formula; symmetry; system; functional; result
SrAsF; No. 63; -; r²SCAN+D3(BJ); DOS within ~0.4 eV of EF 0.155 states/eV per atom
CaRuRhAs₂(100); No. 119; 8.2 Å thick film; MS-B86bl; work function 4.16 eV